DFT results

hydroxylated w-ZnO(0001) with a bridging OH coverage of 5.6 nm⁻², surface Zn atom (bonded to 3 O, and to Br of the adsorbate; 1.4 Å below the adsorbate-free surface's top heavy atom; one of 2 alike) beside reacted HBr (split into Br (on Zn) and H (on O)), at a coverage of 0.92/nm² by PBEsol ΔSCF on r²SCAN+rVV10 geometries (remark: its lab check passed, but had no case like this; the slab has an unscreened polarization field; the slab's own field lowers the top's lines by roughly 0.2 eV against the substrate's; its calibration, in a metal, may not carry over; other products may be lower) => Zn 2p3/2 binding energy (referenced to the vacuum level of the adsorbate-free surface, calibrated to one measured line) 1024.52 eV
bare a-InGaZnO4, surface Zn atom (bonded to 3 O, and to O of the adsorbate; 1.6 Å below the adsorbate-free surface's top heavy atom) beside intact adsorbed W(CO)6, at a coverage of 0.86/nm² by r²SCAN ΔSCF on r²SCAN+rVV10 geometries (remark: its lab check passed, but had no case like this; one small patch, and a learned potential made the glass; its calibration, in a metal, may not carry over; a bond of the surface opens) => Zn 2p3/2 binding energy (referenced to the vacuum level of the adsorbate-free surface, calibrated to one measured line) 1027.46 eV